DFT results

Task: estimate the r2SCAN+rVV10 result for the 12-cation-layer unsupported (110) slab of anatase TiO2 (space group I41/amd) (with 3 H2O taken up on each face per 25 Å² cell) (remark: not checked against measurements; some molecules are loosely bound and turn easily; sensitive to the arrangement of H).
Answer: mean Bader charge of H2O bound to no cations (at the face with the higher vacuum level) 0.01 e, average bond length of H2O bonded to 1 cation on the surface with the higher vacuum level 2.11 Å and mean net charge per H2O from Bader analysis (bound to 1 cation, higher-vacuum-level face) 0.03 e